First-principles data

With r²SCAN, we obtain for an O atom (bonded to 1 In, 1 Ga and 2 Zn at 1.87 to 2.26 Å) in amorphous InGaZnO4 of low density (4.75 g/cm³) (defect-free, quenched sample 8) (remark: such values missed their lab check; a learned potential made the glass) a quadrupole coupling C_Q of ¹⁷O of -4.11 MHz and a field-gradient asymmetry η of 0.66.